First-principles data

Formula & System & Functional & Remark & Result \\
\hline
gaseous PbF3⁻ & singlet, anion of: lead trifluoride & ωB97X-D3(BJ) & - & Hirshfeld charge on the Pb atom 0.34 e; Hirshfeld charge on each F atom -0.45 e \\
reaction Mo(CH2CHCH2)Cp(CO)2* → Mo(CH2CHCH)Cp(CO)2* + H* on Mo(110) precovered with 1.7 CH2CHCH2 per nm² & supercell area of 1.75 nm² & r²SCAN+rVV10//rev-vdW-DF2 & the same calculation in rev-vdW-DF2 missed its lab check on clean surfaces' barriers & energy of the transition state relative to the gas-phase reactant -4.81 eV; energy of the transition state less that on the clean surface, both relative to the gas 0.03 eV \\
aqueous conversion of [Al(C2H6O7P2)(H2O)5]⁺ (octahedral, singlet, ligand bound by 1 phosphoryl O, protonated at alcohol O and phosphoryl O ×2) to [Al(C2H6O7P2)(H2O)4]⁺ (octahedral, singlet, ligand bound by 2 phosphoryl O, protonated at alcohol O and phosphoryl O ×2) & balanced by liquid water; ligand, in any protonation state: 1-hydroxyethane-1,1-diphosphonate & PBE0-D3(BJ)/SMD//B3LYP-D4 with no outer waters & not checked against measurements & standard Gibbs energy change at 25 °C -14.2 kJ/mol \\
4H-carborundum & Si vacancy, lowest-energy configuration for each charge state & DFT-r2SCAN & not checked against measurements & relaxation volume (charge -1, Fermi level at the valence band top) 2.4 Å³; relaxation volume (charge -1, Fermi level at the conduction band bottom) 2.1 Å³; slope of the formation energy with tensile biaxial strain in the (001) plane (charge -1, Fermi level at the valence band top) -32 meV/%; slope of the formation energy with tensile strain under uniaxial stress along [100] (charge -1, Fermi level at the valence band top) -13 meV/% \\
antipolar orthorhombic (Pbca) HfO2 & clamped to the polar phase's (011) plane at 0% biaxial strain, in its own lowest orientation & HSE06 on r²SCAN+rVV10 geometries & not checked against measurements & highest filled level relative to the polar Pca21 film's (aligned at the anions) -0.12 eV; lowest empty level relative to the polar Pca21 film's (aligned at the anions) -0.21 eV \\
bond scission in adsorbed TiI2 yielding TiI* + I* on the Si/Ti-terminated (131) plane of the C54 polymorph of TiSi2 (Miller indices for a < b < c) & - & harmonic transition-state theory on optB88-vdW//rev-vdW-DF2 & the same calculation in rev-vdW-DF2 missed its lab check on barriers & log10 of the forward rate constant in s⁻¹ (200 °C) 4.3; log10 of the forward rate constant in s⁻¹ (300 °C) 5.8; log10 of the forward rate constant in s⁻¹ (400 °C) 6.8; log10 of the backward rate constant in s⁻¹ (300 °C, per site at unit coverages) 11.2 \\
(0001) surface of GaN with hydrogen coverage outside the reaction site and a single silicon atom in the nearest like top-layer position not bonded to that site & reaction NH2* + H* → NH3(g) (recombinative desorption) at two neighbouring top atoms (Ga-NH2 and Ga-H), H coverage of 3/4 monolayer, surface supercell of 1.05 nm² & r²SCAN+rVV10 & this method missed its lab check on barriers; a higher saddle may lie on the way; the surface rearranged as it relaxed & activation barrier 1.81 eV; reverse barrier (from the adsorbed products) 0.45 eV; overall barrier (largest rise from any state to a later one, desorption included) 2.81 eV \\
the reaction CCH2OH* → CCHOH* + H* on Ru(0001) & - & harmonic transition-state theory on rev-vdW-DF2 & this method missed its lab check on barriers & log10 of the forward rate constant in s⁻¹ (200 °C) 12.8; log10 of the forward rate constant in s⁻¹ (300 °C) 12.9; log10 of the forward rate constant in s⁻¹ (400 °C) 12.9; log10 of the backward rate constant in s⁻¹ (300 °C, per site at unit coverages) 7.7 \\
Ba/Ta co-substituted anatase TiO2 with 1 Ba and 2 Ta on the Ti sublattice per 16 f.u. & most stable of the configurations tested, unstressed, P1 space group & DFT-PBEsol & not checked against measurements & lowest zone-center optical phonon (48-atom cell, no LO-TO splitting) 44 cm-1; highest zone-center optical phonon (48-atom cell, no LO-TO splitting) 940 cm-1 \\
melt-quenched amorphous InGaZnO4 (quench rate 3 K/ps) & Ga atom (bonded to 4 O; 3.82 Å from the defect) at an O vacancy (charge +2; the missing O was bonded to 1 In, 1 Ga and 1 Zn; nearest metals Zn at 2.3 Å, Zn at 2.8 Å, Ga at 3.0 Å, Ga at 3.0 Å and In at 3.2 Å) & LAK on r²SCAN geometries & such values missed their lab check; a learned potential made the glass & quadrupole coupling C_Q of ⁷¹Ga -16.1 MHz \\
clean alpha-Al2O3 (0001) & ordered monolayer of the thiol C10H5F17S (R-SH → RS* + H*, R = 1H,1H,2H,2H-perfluorodecyl, H* on a surface anion) & rev-vdW-DF2 & not checked against measurements; a small difference, which magnifies errors; at one density or more, a surface atom has sunk, which raises the work function, and another form may be as low & reaction energy per added molecule (on going from 2.04 to 2.56 per nm², negative if favourable) -1.4 eV \\
BaTiO3 crystallized in a perovskite lattice & (110) film at -2% biaxial strain, space group Amm2 & r²SCAN+rVV10 & not checked against measurements & effective coordination number of Ti 5.4; largest displacement of Ti from its ideal site 0.16 Å; largest displacement of O from its ideal site 0.02 Å \\